DFT results

* Li2Ta4O11 (R-3c): DFT-r2SCAN dimensionless Fröhlich hole–phonon coupling constant 4.20, hole-polaron binding energy Eb 351 meV, hole polaron effective mass 11 m_0
* TmBi2O4I (P4/mmm): DFT-r2SCAN dimensionless Fröhlich hole–phonon coupling constant 2.91, hole-polaron binding energy Eb 119 meV, hole polaron effective mass 2.2 m_0
* Cs3Ga2F9 (P63/mmc, hexagonal): DFT-r2SCAN dimensionless Fröhlich hole–phonon coupling constant 24.7
* Y3CuO6 (P-1, triclinic): DFT-r2SCAN dimensionless Fröhlich hole–phonon coupling constant 4.40, hole-polaron binding energy Eb 268 meV
* Ca6GaN5 (P63/mcm): DFT-r2SCAN dimensionless Fröhlich hole–phonon coupling constant 3.44, hole-polaron binding energy Eb 202 meV, hole polaron effective mass 8.8 m_0
* SrDy2O4 (Pnma): DFT-r2SCAN dimensionless Fröhlich hole–phonon coupling constant 5.02, hole-polaron binding energy Eb 335 meV
* GaP3O9 (P21/c): DFT-r2SCAN dimensionless Fröhlich hole–phonon coupling constant 8.26
* calcium scandate (CaSc2O4) (Pnma, orthorhombic): DFT-r2SCAN dimensionless Fröhlich hole–phonon coupling constant 4.02, hole-polaron binding energy Eb 334 meV